Relaxed structures from a DFT study of these cases:
- an O vacancy with added H near the interface of amorphous La2O3 on amorphous HfO2
- an O vacancy near the interface of amorphous La2O3 on amorphous HfO2

They can include metastable forms and reference structures, such as a clean host or a free molecule. Learned potentials proposed many of the starting structures, and made any amorphous part.

A periodic cell (HHf40La36O133, net moment 1 μB), relaxed in r2SCAN:
210
Lattice="11 0 0 0 11 0 0 0 24.8596" pbc="T T T"
La 1.996 9.182 0.101
La 1.222 4.704 0.324
O 4.432 6.181 0.281
O 8.284 2.179 0.353
Hf 9.697 7.141 0.35
O 0.61 7.384 0.867
La 7.617 10.589 0.929
O 0.73 10.838 0.885
La 4.37 1.966 1.1
La 7.616 4.383 1.397
O 8.874 8.541 1.444
O 0.312 3.027 1.499
O 5.906 8.606 1.582
O 9.546 5.635 1.703
O 2.911 8.557 2.071
O 6.02 0.646 2.29
O 3.691 3.824 2.339
La 4.007 6.044 2.799
La 0.75 0.807 2.975
O 6.385 5.749 2.993
O 3.252 0.867 3.131
La 4.559 9.816 3.244
La 0.8 7.978 3.345
O 9.454 0.177 3.372
La 7.693 7.769 3.409
O 8.125 3.485 3.484
La 10.594 4.295 3.671
O 1.567 5.869 3.736
La 7.566 1.25 4.048
O 0.962 2.612 4.522
La 3.438 2.805 4.526
O 9.73 7.853 4.451
O 6.621 9.481 4.522
O 1.1 10.04 4.481
O 4.274 5 4.951
O 3.862 8.234 4.99
La 6.604 4.587 5.1
O 5.785 2.359 5.385
La 9.875 10.066 5.696
O 9.937 4.353 5.847
O 7.319 6.679 5.764
O 8.55 0.953 6.216
La 2.616 6.378 6.316
La 2.656 10.422 6.27
O 0.679 7.651 6.471
La 9.589 6.549 6.614
La 5.666 8.216 6.571
O 2.788 1.873 6.669
La 0.451 2.573 6.887
O 5.054 10.426 7.145
O 0.565 10.825 7.191
La 6.595 1.163 7.436
O 1.635 4.519 7.594
O 9.084 8.817 7.625
O 4.386 5.727 7.837
O 3.096 8.545 7.864
La 3.881 3.417 8.233
O 6.422 3.205 8.55
La 0.642 8.785 8.539
O 9.564 6.059 8.932
O 5.934 8.076 9.083
O 0.528 2.31 9.298
La 4.359 9.916 9.445
O 7.435 0.169 9.523
O 4.289 1.314 9.515
La 7.733 4.784 9.726
La 8.075 8.852 9.678
La 0.528 4.899 9.879
La 3.919 6.591 9.9
O 1.633 7.064 10.005
O 2.069 10.257 9.98
La 9.701 0.977 10.215
O 2.969 4.178 10.313
O 10.232 9.63 10.387
O 9.408 3.548 10.594
La 2.142 1.377 10.72
La 6.042 1.658 11.149
O 6.093 3.964 11.483
O 3.838 8.486 11.509
O 7.858 6.061 11.769
La 1.327 8.836 11.763
O 8.34 1.414 12.126
O 0.084 1.281 12.239
O 4.578 5.946 12.338
O 7.721 9.71 12.332
O 3.801 1.843 12.369
O 0.942 4.665 12.423
O 10.797 7.126 12.393
La 3.232 4.034 12.713
La 9.825 3.262 12.884
Hf 6.472 5.258 12.97
La 8.703 7.816 13.108
O 2.076 10.756 13.186
Hf 4.27 7.753 13.3
Hf 8.089 0.155 13.618
O 6.117 0.957 13.582
H 7.363 3.462 13.603
O 2.272 7.47 13.584
O 6.28 7.315 13.713
Hf 3.93 0.401 13.839
Hf 0.749 6.19 13.837
O 9.913 9.916 14.143
Hf 0.462 0.553 14.176
O 4.434 9.47 14.412
O 5.307 4.347 14.507
O 9.606 1.525 14.562
O 1.283 2.307 14.64
O 10.612 4.598 14.745
O 7.887 5.828 14.795
O 2.411 5.043 14.89
Hf 6.259 2.475 15.025
O 10.316 7.269 15.044
O 4.222 1.953 15.076
O 4.483 7.049 15.467
O 7.677 8.982 15.477
O 7.504 0.792 15.702
Hf 6.588 7.158 15.778
O 2.696 10.852 15.918
Hf 1.146 3.73 15.994
O 8.071 3.367 16.08
Hf 4.128 4.925 16.117
Hf 9.734 8.957 16.075
O 10.983 0.018 16.227
Hf 9.373 5.431 16.156
Hf 3.957 9.127 16.392
O 5.132 0.011 16.523
Hf 9.299 1.451 16.696
O 5.471 2.988 16.91
O 2.941 3.431 16.859
O 0.385 5.683 16.904
O 8.652 7.173 17.044
Hf 6.848 10.26 17.056
Hf 3.767 1.509 17.157
O 10.691 2.919 17.171
O 5.945 5.573 17.208
O 2.247 8.367 17.185
O 5.756 8.454 17.235
O 8.844 10.447 17.46
O 3.344 6.036 17.634
Hf 1.46 10.335 17.567
O 10.863 8.908 17.753
Hf 7.117 3.683 17.894
O 1.854 1.378 18.042
O 8.784 4.88 18.073
O 7.913 1.836 18.219
Hf 1.426 6.635 18.296
O 3.493 10.307 18.283
O 1.436 4.509 18.994
Hf 4.841 6.266 18.962
O 6.271 10.323 19.005
O 10.127 1.05 19.117
O 4.619 1.687 19.147
Hf 0.589 2.632 19.167
Hf 8.896 6.519 19.205
O 8.484 8.505 19.226
Hf 9.865 10.008 19.341
O 6.854 6.511 19.642
O 0.942 10.302 19.583
O 10.864 6.954 19.664
O 4.473 4.565 19.827
O 7.052 3.435 19.891
Hf 4.485 10.791 19.948
O 2.723 6.652 20.081
O 4.791 7.953 20.084
Hf 6.696 8.625 20.163
O 9.957 3.297 20.318
Hf 8.455 1.858 20.354
O 1.735 2.61 20.838
Hf 5.266 2.84 20.783
Hf 2.442 4.684 20.811
O 8.502 10.755 20.798
O 3.17 9.656 21.175
O 9.074 5.855 21.294
O 10.353 9.108 21.255
O 5.756 9.953 21.42
O 0.657 5.207 21.503
Hf 1.237 9.943 21.491
O 6.714 1.671 21.635
O 4.135 1.062 21.663
Hf 3.629 7.651 21.849
O 7.585 7.943 21.81
Hf 10.835 7.024 21.943
O 3.742 3.511 22.014
Hf 10.121 4.042 22.276
O 6.133 4.241 22.305
O 9.096 2.196 22.414
O 1.553 8.117 22.442
Hf 7.368 5.944 22.506
O 3.001 5.849 22.581
Hf 8.58 9.57 22.55
O 1.093 0.448 22.69
O 5.396 6.693 22.683
Hf 2.493 2.021 22.809
Hf 5.008 10.716 23.13
O 0.657 3.134 23.36
O 8.405 4.394 23.439
O 9.725 8.091 23.38
Hf 7.261 2.564 23.48
Hf 4.519 4.78 23.605
O 10.624 5.751 23.664
O 4.131 8.825 23.654
O 6.72 9.443 23.842
O 9.093 10.741 23.98
O 3.37 0.581 24.128
O 6.067 0.99 24.208
O 3.083 3.397 24.359
O 7.436 6.628 24.456
La 10.493 1.442 24.571
Hf 5.71 7.763 24.657
O 5.857 3.636 24.762

A periodic cell (HHf40La36O133, charge -1), relaxed in r2SCAN:
210
Lattice="11 0 0 0 11 0 0 0 24.8596" pbc="T T T"
La 1.982 9.131 0.1
O 4.443 6.171 0.278
Hf 9.664 7.077 0.347
O 8.299 2.178 0.361
La 1.256 4.665 0.386
O 0.589 7.321 0.859
O 0.72 10.793 0.868
La 7.662 10.559 0.99
La 4.334 1.951 1.109
O 0.307 2.993 1.491
La 7.543 4.345 1.508
O 8.882 8.482 1.456
O 5.905 8.585 1.581
O 9.488 5.596 1.724
O 2.888 8.502 2.053
O 5.97 0.614 2.241
O 3.552 3.847 2.295
La 3.98 6.043 2.847
La 0.656 0.775 2.963
O 6.304 5.716 3.014
O 3.185 0.838 3.094
O 9.341 0.145 3.236
La 4.519 9.796 3.215
La 0.7 7.96 3.297
La 7.632 7.699 3.424
O 8.089 3.458 3.56
La 10.524 4.269 3.693
O 1.488 5.876 3.754
La 7.455 1.216 4.06
O 0.861 2.552 4.527
La 3.353 2.793 4.499
O 9.675 7.847 4.458
O 6.57 9.461 4.47
O 1.01 10.008 4.454
O 3.843 8.177 4.927
O 4.182 4.939 5.015
O 5.653 2.276 5.242
La 6.502 4.51 5.353
O 7.247 6.707 5.745
La 9.801 10.039 5.699
O 9.928 4.377 5.855
O 8.44 0.904 6.193
La 2.6 10.518 6.213
La 2.502 6.437 6.287
O 0.565 7.675 6.53
La 5.618 8.264 6.526
La 9.508 6.548 6.646
O 2.718 1.935 6.685
La 0.361 2.623 6.915
O 5.046 10.524 7.085
O 0.496 10.874 7.155
La 6.602 1.314 7.512
O 1.587 4.544 7.608
O 9.032 8.828 7.649
O 6.322 3.715 7.766
O 4.196 5.927 7.812
O 2.991 8.769 7.765
La 3.82 3.548 8.143
La 0.594 8.883 8.543
O 9.549 5.933 8.907
O 5.816 8.122 9.02
O 0.463 2.317 9.31
La 4.385 10.022 9.311
O 4.37 1.46 9.475
La 7.76 4.565 9.629
O 7.055 10.936 9.594
La 7.988 8.817 9.709
La 0.515 4.973 9.933
La 3.954 6.677 9.913
O 1.677 7.17 10.016
O 2.075 10.339 10.014
La 9.634 1.051 10.204
O 2.978 4.184 10.322
O 10.18 9.58 10.422
La 2.125 1.464 10.649
O 9.57 3.689 10.776
La 6.095 1.543 11.186
O 6.054 3.907 11.459
O 3.952 8.63 11.553
O 7.79 6.108 11.672
La 1.33 8.881 11.755
O 8.367 1.355 12.187
O 0.144 1.281 12.263
O 4.589 5.961 12.325
O 3.805 1.648 12.386
O 10.842 7.071 12.368
O 7.669 9.668 12.397
O 1.063 4.65 12.46
La 3.322 3.975 12.672
La 9.887 3.242 12.931
Hf 6.494 5.248 12.894
La 8.742 7.776 13.06
Hf 4.308 7.77 13.295
O 2.085 10.664 13.305
H 7.384 3.446 13.581
O 2.316 7.484 13.562
Hf 8.096 0.096 13.671
O 6.09 0.915 13.653
O 6.309 7.3 13.715
Hf 0.824 6.178 13.819
Hf 3.893 0.411 14.009
O 9.926 9.899 14.136
Hf 0.468 0.534 14.167
O 4.486 9.485 14.429
O 5.361 4.358 14.504
O 9.622 1.494 14.609
O 1.328 2.27 14.682
O 10.681 4.605 14.761
O 7.95 5.838 14.769
O 2.477 5.024 14.886
Hf 6.302 2.489 15.041
O 10.364 7.268 15.034
O 4.221 2.022 15.113
O 4.519 7.07 15.48
O 7.705 9.005 15.473
O 7.528 0.808 15.733
Hf 6.634 7.158 15.758
O 2.763 10.887 15.936
Hf 1.196 3.723 15.998
O 8.103 3.377 16.076
Hf 4.168 4.924 16.11
Hf 9.423 5.45 16.143
Hf 9.768 8.939 16.071
O 0.027 10.988 16.233
Hf 4.008 9.112 16.409
O 5.165 0.032 16.518
Hf 9.343 1.442 16.711
O 5.518 3 16.92
O 2.977 3.452 16.906
O 0.428 5.689 16.912
O 8.686 7.186 17.027
Hf 6.881 10.271 17.066
Hf 3.802 1.531 17.199
O 10.734 2.914 17.176
O 5.988 5.58 17.205
O 2.28 8.377 17.171
O 5.803 8.459 17.238
O 8.879 10.445 17.466
O 3.382 6.048 17.63
Hf 1.496 10.328 17.575
O 10.896 8.896 17.759
Hf 7.166 3.696 17.901
O 1.889 1.373 18.061
O 8.831 4.893 18.064
O 7.955 1.848 18.23
Hf 1.46 6.635 18.302
O 3.533 10.298 18.291
O 1.459 4.516 19.001
Hf 4.876 6.261 18.962
O 6.302 10.33 19.012
O 10.163 1.042 19.126
O 4.654 1.686 19.159
Hf 0.61 2.638 19.173
Hf 8.933 6.518 19.215
O 8.511 8.5 19.223
Hf 9.894 10 19.348
O 6.887 6.506 19.644
O 0.973 10.284 19.582
O 10.898 6.955 19.669
O 4.502 4.562 19.826
O 7.084 3.443 19.898
Hf 4.515 10.787 19.966
O 2.756 6.651 20.082
O 4.821 7.954 20.077
Hf 6.725 8.624 20.164
O 9.981 3.293 20.323
Hf 8.481 1.853 20.372
O 1.758 2.607 20.837
Hf 5.299 2.845 20.799
Hf 2.468 4.685 20.817
O 8.526 10.744 20.804
O 3.194 9.649 21.176
O 9.098 5.86 21.286
O 10.376 9.101 21.265
O 5.782 9.948 21.429
O 0.681 5.201 21.504
Hf 1.26 9.929 21.495
O 6.747 1.674 21.638
O 4.165 1.056 21.667
O 7.606 7.937 21.808
Hf 3.658 7.645 21.851
O 3.759 3.504 22.011
Hf 10.854 7.013 21.961
Hf 10.15 4.033 22.291
O 6.138 4.239 22.311
O 9.127 2.182 22.424
O 1.576 8.106 22.444
Hf 7.382 5.934 22.495
O 3.024 5.845 22.576
Hf 8.591 9.56 22.57
O 1.107 0.443 22.677
O 5.413 6.691 22.673
Hf 2.509 2.014 22.806
Hf 5.029 10.707 23.147
O 0.682 3.121 23.366
O 8.42 4.388 23.409
O 9.736 8.078 23.391
Hf 7.282 2.559 23.509
Hf 4.531 4.772 23.618
O 10.637 5.728 23.661
O 4.142 8.814 23.66
O 6.737 9.43 23.85
O 9.096 10.729 24
O 3.379 0.575 24.126
O 6.081 0.986 24.205
O 3.097 3.385 24.347
O 7.446 6.615 24.443
La 10.502 1.429 24.566
Hf 5.721 7.751 24.659
O 5.861 3.62 24.772

A periodic cell (HHf40La36O133, charge +3), relaxed in r2SCAN:
210
Lattice="11 0 0 0 11 0 0 0 24.8596" pbc="T T T"
La 1.962 9.251 0.046
O 8.258 2.231 0.349
O 4.426 6.218 0.286
Hf 9.614 7.166 0.291
La 1.121 4.817 0.458
O 0.533 7.479 0.766
La 7.618 10.621 0.924
O 0.694 10.872 0.888
La 4.441 1.983 1.115
La 7.525 4.412 1.403
O 8.876 8.579 1.437
O 5.914 8.654 1.546
O 0.265 2.994 1.558
O 9.507 5.64 1.637
O 2.872 8.583 2.022
O 6.035 0.637 2.334
O 4.286 3.726 2.545
La 3.991 6.05 2.752
O 1.508 5.631 2.93
La 0.751 0.779 2.98
O 6.377 5.862 2.973
O 3.237 0.833 3.248
La 0.766 7.883 3.171
La 4.553 9.796 3.185
O 9.407 0.239 3.431
La 7.733 7.775 3.357
O 8.05 3.507 3.508
La 10.529 4.189 3.618
La 7.519 1.267 4.114
O 9.784 7.74 4.421
O 1.026 9.922 4.411
O 0.987 2.584 4.542
O 6.692 9.502 4.53
La 3.43 2.798 4.574
O 3.925 8.2 4.924
La 6.473 4.649 5.016
O 4.095 5.095 4.991
La 9.843 10.006 5.623
O 5.766 2.479 5.684
O 7.331 6.651 5.729
O 10.042 4.281 5.887
La 2.622 10.41 6.124
O 8.538 0.905 6.281
La 5.773 8.305 6.428
La 2.743 6.403 6.504
O 0.7 7.446 6.533
La 9.593 6.456 6.581
O 2.759 1.799 6.705
La 0.439 2.514 6.909
O 5.107 10.462 7.106
O 0.562 10.706 7.114
La 6.648 1.149 7.512
O 9.084 8.748 7.612
O 1.737 4.399 7.745
O 3.062 8.579 7.724
O 4.464 5.564 7.974
La 3.866 3.303 8.25
La 0.607 8.749 8.49
O 9.653 6.032 8.96
O 5.898 8.043 9.004
O 6.516 2.97 9.201
O 0.443 2.111 9.342
La 4.288 9.815 9.278
O 7.381 0.046 9.614
O 4.268 1.168 9.557
La 8.039 8.695 9.623
La 7.961 4.755 9.853
La 0.668 4.917 9.912
La 4.099 6.51 9.989
O 1.82 7.043 9.995
O 2.036 10.204 9.97
La 9.689 0.812 10.335
O 3.128 4.013 10.446
O 10.201 9.494 10.446
La 2.13 1.318 10.735
O 9.653 3.681 10.752
La 6.03 1.527 11.045
O 3.982 8.549 11.539
O 7.593 6.364 11.57
La 1.384 8.81 11.733
O 8.31 1.577 12.249
O 0.096 1.118 12.283
H 7.625 2.855 12.33
O 7.002 3.673 12.28
O 7.796 9.862 12.349
O 3.893 1.634 12.365
O 4.686 5.878 12.384
O 10.851 7.056 12.363
O 1.108 4.657 12.477
La 3.284 3.892 12.857
La 10.149 3.198 12.955
La 8.821 7.963 13.01
Hf 6.572 5.515 13.084
O 2.131 10.731 13.207
Hf 4.293 7.772 13.327
O 2.308 7.508 13.591
Hf 8.113 0.219 13.728
O 6.083 0.953 13.682
O 6.325 7.485 13.756
Hf 0.806 6.213 13.865
Hf 3.915 0.432 14.036
O 9.96 9.924 14.174
Hf 0.545 0.483 14.271
O 4.436 9.486 14.409
O 5.466 4.361 14.524
O 9.659 1.498 14.622
O 1.254 2.36 14.596
O 10.649 4.638 14.743
O 7.93 5.899 14.663
O 2.463 5.061 14.899
O 10.326 7.302 15.018
O 4.105 2.138 15.06
Hf 6.185 2.472 15.147
O 7.673 9.131 15.449
O 4.518 7.068 15.465
O 7.535 0.9 15.742
Hf 6.647 7.285 15.812
O 2.638 10.914 15.838
O 7.988 3.498 15.978
Hf 1.165 3.769 16.036
Hf 4.169 4.984 16.134
Hf 9.377 5.471 16.113
Hf 9.716 8.968 16.095
O 10.987 0.026 16.279
O 5.105 0.163 16.368
Hf 3.933 9.155 16.389
Hf 9.346 1.463 16.759
O 2.946 3.509 16.918
O 0.387 5.71 16.872
O 8.57 7.217 16.94
O 5.455 3.019 16.957
Hf 6.815 10.39 17.05
Hf 3.728 1.589 17.228
O 10.678 2.978 17.157
O 5.96 5.629 17.215
O 2.245 8.408 17.173
O 5.752 8.572 17.186
O 8.815 10.464 17.46
O 3.354 6.083 17.618
Hf 1.448 10.353 17.598
O 10.853 8.919 17.762
Hf 7.132 3.776 17.902
O 1.821 1.426 18.019
O 8.808 4.942 18.04
O 7.9 1.916 18.182
O 3.513 10.392 18.199
Hf 1.414 6.637 18.316
O 10.096 1.092 19.043
O 1.41 4.554 18.988
Hf 4.814 6.28 18.995
O 6.24 10.395 18.975
O 4.573 1.728 19.151
Hf 0.562 2.682 19.193
O 8.473 8.509 19.192
Hf 8.885 6.531 19.259
Hf 9.837 10.038 19.34
O 6.828 6.53 19.637
O 0.916 10.376 19.574
O 10.855 6.98 19.652
O 4.425 4.577 19.84
O 7.02 3.476 19.878
O 4.774 8.005 20.049
Hf 4.454 10.828 19.96
O 2.722 6.675 20.061
Hf 6.68 8.669 20.133
O 9.928 3.332 20.303
Hf 8.422 1.899 20.356
O 1.704 2.649 20.845
Hf 5.234 2.881 20.812
Hf 2.42 4.715 20.837
O 8.469 10.79 20.757
O 3.129 9.684 21.113
O 10.336 9.152 21.232
O 9.049 5.896 21.271
O 5.733 9.998 21.393
O 0.627 5.243 21.487
Hf 1.21 9.99 21.488
O 6.693 1.703 21.628
O 4.115 1.094 21.654
Hf 3.614 7.698 21.838
O 7.553 7.983 21.771
Hf 10.823 7.064 21.948
O 3.699 3.53 22.057
Hf 10.115 4.072 22.288
O 6.084 4.287 22.276
O 9.08 2.226 22.39
O 1.534 8.165 22.428
Hf 7.326 5.978 22.475
Hf 8.539 9.616 22.536
O 2.985 5.895 22.554
O 1.088 0.471 22.715
O 5.368 6.747 22.669
Hf 2.45 2.075 22.872
Hf 5 10.773 23.12
O 9.67 8.125 23.337
O 0.637 3.163 23.372
O 8.374 4.432 23.401
Hf 7.254 2.602 23.472
Hf 4.47 4.811 23.625
O 10.587 5.791 23.641
O 4.112 8.882 23.621
O 6.711 9.484 23.812
O 9.077 10.78 23.96
O 3.365 0.634 24.127
O 6.065 1.018 24.22
O 7.411 6.671 24.427
O 3.05 3.481 24.455
La 10.467 1.486 24.588
Hf 5.689 7.811 24.623
O 5.845 3.662 24.715

A periodic cell (HHf40La36O133, charge +2, net moment 1 μB), relaxed in r2SCAN:
210
Lattice="11 0 0 0 11 0 0 0 24.8596" pbc="T T T"
La 1.978 9.25 0.055
O 4.438 6.216 0.295
Hf 9.633 7.165 0.301
O 8.27 2.229 0.358
La 1.144 4.813 0.462
O 0.547 7.484 0.786
La 7.634 10.61 0.929
O 0.709 10.873 0.883
La 4.444 1.975 1.114
La 7.541 4.419 1.398
O 8.87 8.564 1.444
O 0.285 2.996 1.554
O 9.533 5.625 1.629
O 5.916 8.643 1.564
O 2.886 8.588 2.034
O 6.042 0.623 2.328
O 4.245 3.737 2.519
La 4.01 6.05 2.773
La 0.758 0.774 2.98
O 1.526 5.641 2.96
O 6.394 5.845 2.993
O 3.246 0.838 3.206
La 0.789 7.886 3.197
La 4.562 9.799 3.206
O 9.419 0.194 3.39
La 7.733 7.777 3.384
O 8.074 3.504 3.493
La 10.541 4.203 3.615
La 7.552 1.264 4.084
O 9.79 7.733 4.42
O 1.051 9.931 4.423
O 0.983 2.584 4.53
La 3.442 2.789 4.559
O 6.684 9.491 4.557
O 3.917 8.181 4.934
La 6.506 4.623 5.032
O 4.129 5.068 5.005
O 5.788 2.42 5.573
La 9.864 9.998 5.636
O 7.334 6.641 5.748
O 10.024 4.286 5.868
O 8.597 0.92 6.241
La 2.636 10.404 6.159
La 2.73 6.392 6.508
O 0.7 7.47 6.521
La 5.755 8.269 6.468
La 9.598 6.454 6.606
O 2.759 1.803 6.684
La 0.428 2.521 6.893
O 5.077 10.434 7.109
O 0.574 10.709 7.129
La 6.664 1.108 7.458
O 9.077 8.748 7.609
O 1.698 4.417 7.714
O 3.075 8.557 7.762
O 4.446 5.588 7.979
La 3.855 3.309 8.241
La 0.621 8.748 8.511
O 6.475 2.956 8.939
O 9.63 5.996 8.96
O 5.91 8.051 9.032
O 0.421 2.144 9.332
La 4.3 9.828 9.317
O 4.208 1.194 9.535
O 7.414 0.076 9.587
La 8.059 8.721 9.644
La 7.843 4.719 9.825
La 0.609 4.9 9.915
La 4.059 6.51 10.008
O 1.781 7.026 10.002
O 2.047 10.206 9.982
La 9.665 0.856 10.309
O 3.059 3.994 10.412
O 10.218 9.543 10.391
La 2.099 1.325 10.747
O 9.53 3.605 10.771
La 5.964 1.667 11.001
O 3.958 8.56 11.544
O 7.698 6.292 11.617
O 6.29 3.865 11.702
La 1.373 8.823 11.758
O 0.029 1.11 12.283
O 8.195 1.584 12.285
O 7.876 9.848 12.343
O 3.876 1.622 12.355
O 4.612 5.921 12.397
O 10.856 7.06 12.367
O 1.091 4.646 12.475
H 7.77 2.399 12.674
La 3.341 3.913 12.81
La 10.133 3.212 12.98
Hf 6.547 5.361 13.008
La 8.796 7.869 13.038
O 2.108 10.745 13.212
Hf 4.297 7.762 13.33
O 2.297 7.523 13.605
O 6.076 0.892 13.704
O 6.319 7.432 13.717
Hf 8.078 0.09 13.832
Hf 0.821 6.203 13.86
Hf 3.92 0.433 14.035
O 9.993 9.883 14.203
Hf 0.512 0.474 14.273
O 4.439 9.492 14.416
O 5.418 4.395 14.53
O 9.6 1.442 14.607
O 1.206 2.351 14.61
O 7.921 5.883 14.691
O 10.653 4.641 14.761
O 2.467 5.05 14.896
O 10.337 7.278 15.026
O 4.136 2.129 15.058
Hf 6.242 2.494 15.087
O 7.672 9.196 15.368
O 4.512 7.087 15.475
O 7.503 0.916 15.79
Hf 6.631 7.261 15.758
O 2.652 10.915 15.854
Hf 1.166 3.772 16.031
O 8.082 3.471 16.076
Hf 4.177 4.958 16.139
Hf 9.371 5.485 16.119
Hf 9.719 8.944 16.102
O 10.998 0.071 16.299
O 5.096 0.124 16.409
Hf 3.954 9.151 16.393
Hf 9.333 1.491 16.775
O 5.466 3.067 16.936
O 2.944 3.496 16.917
O 0.397 5.714 16.893
O 8.56 7.263 16.91
Hf 6.817 10.386 17.071
Hf 3.757 1.593 17.219
O 10.701 2.976 17.183
O 5.97 5.646 17.212
O 2.255 8.412 17.186
O 5.785 8.566 17.175
O 8.824 10.46 17.458
O 3.361 6.079 17.626
Hf 1.463 10.366 17.594
O 10.865 8.924 17.76
Hf 7.136 3.774 17.904
O 1.856 1.424 18.047
O 8.802 4.984 18.058
O 7.892 1.899 18.224
O 3.517 10.38 18.228
Hf 1.43 6.649 18.312
O 1.429 4.553 19.002
Hf 4.832 6.286 18.986
O 6.25 10.388 18.996
O 10.104 1.097 19.052
O 4.608 1.733 19.15
Hf 0.585 2.681 19.194
O 8.483 8.513 19.204
Hf 8.898 6.538 19.29
Hf 9.848 10.043 19.336
O 0.922 10.374 19.578
O 6.839 6.534 19.662
O 10.872 6.988 19.668
O 4.445 4.586 19.843
O 7.046 3.49 19.896
O 4.782 8.009 20.046
Hf 4.465 10.832 19.964
O 2.733 6.681 20.075
Hf 6.689 8.667 20.145
O 9.95 3.333 20.317
Hf 8.438 1.905 20.359
Hf 5.255 2.887 20.81
Hf 2.436 4.719 20.838
O 8.487 10.793 20.768
O 1.723 2.65 20.857
O 3.143 9.689 21.131
O 10.347 9.152 21.241
O 9.067 5.895 21.289
O 5.741 9.991 21.406
O 0.644 5.243 21.499
Hf 1.221 9.993 21.49
O 6.709 1.706 21.635
O 4.13 1.098 21.659
Hf 3.627 7.698 21.838
O 7.572 7.983 21.783
Hf 10.845 7.065 21.957
O 3.719 3.535 22.057
Hf 10.13 4.073 22.296
O 6.101 4.289 22.289
O 9.096 2.229 22.409
O 1.549 8.169 22.438
Hf 7.338 5.979 22.485
Hf 8.56 9.616 22.539
O 2.999 5.898 22.567
O 1.097 0.477 22.713
O 5.381 6.75 22.675
Hf 2.465 2.078 22.867
Hf 5.009 10.77 23.126
O 9.688 8.124 23.347
O 0.651 3.166 23.38
O 8.388 4.434 23.414
Hf 7.267 2.601 23.478
Hf 4.484 4.811 23.63
O 4.125 8.88 23.635
O 10.609 5.792 23.653
O 6.722 9.48 23.824
O 9.092 10.776 23.968
O 3.374 0.631 24.128
O 6.078 1.017 24.221
O 3.064 3.477 24.449
O 7.42 6.667 24.437
La 10.479 1.489 24.59
Hf 5.698 7.81 24.635
O 5.857 3.66 24.723
